First-principles data

Compound & Space group & Case & Functional & Result \\
\hline
1T-ZrTe$_2$ & P-3m1, no. 164 & Zr 3d5/2 core electrons & HSE & E$_B$ referred to the Fermi level 179.19 eV \\
TaW$_{14}$Mo & Cmmm, no. 65 & Ta 4f core electrons, reference: tantalum, in space group 229 & r²SCAN & E$_B$ referred to the Fermi level 22.19 eV; core-level ΔE$_b$ 0.59 eV; initial-state CLS 0.32 eV; final-state screening contribution to the chemical shift 0.28 eV \\